BaGa2InZn (space group Imm2, #44); r2SCAN+SOC; formation energy -0.45 eV per atom
Cu3Pt4 (space group R3, #146), uniaxial strain ε = -1% along [1-100]; MEAM (force field); atomic volume 13.8 Å³/atom
SSiTe (space group P2/m, #10); DFT-LDA; calculated bandgap 0.00 eV
F6NiTa (space group Fm-3m, #225), with the lattice vectors of PdTaF6; GGA-PBEsol; density of states within about 0.2 eV of the Fermi energy 0.668 states/eV per atom; spin polarisation in the vicinity of the Fermi level -99.92 %; largest local magnetic moment (spin contribution) 0.997 μ_B
In3O6V (space group R3, #146), (10-11)-layered antiferromagnetic order; GGA-PBEsol; atomic volume 12.0 Å³/atom
SrCaNI (space group R3m); GGA-PBEsol; aggregate shear-wave velocity VS 2.577 km s⁻¹; Debye temperature ΘD from the average sound velocity 294.9 K
HfK2PbSe4 (space group P2/m, #10); r2SCAN meta-GGA; directional harmonic mean hole mass ⟨1/mh*⟩⁻¹ 0.388 mₑ; Voigt–Reuss–Hill shear modulus 24.24 GPa; Hill Young's modulus EH 60.17 GPa; Poisson's ratio (Hill) 0.241; longitudinal wave speed cL in a polycrystal 3.560 km s⁻¹
wurtzite magnesium telluride, under +1.8% shear between [1-100] and [11-20]; PET-OMat-S (machine-learned potential); E_strain 0.360 meV atom⁻¹; shearing stress (τ) 0.196 GPa
HfO5W (space group C2/m, #12); AM05; atomic volume 14.1 Å³/atom
Ba2Ca4O8Ti (space group I4/mmm, #139); MACE-MPA-0 (machine-learned potential); B0 88 GPa
CoV5 (space group Cmmm, #65); r2SCAN meta-GGA; density of states within about 0.2 eV of the Fermi energy 0.894 states/eV per atom
hexachlorobenzene (space group P21/c, #14), (100) plane strained biaxially by +1%; DD-PBE0; calculated bandgap 6.14 eV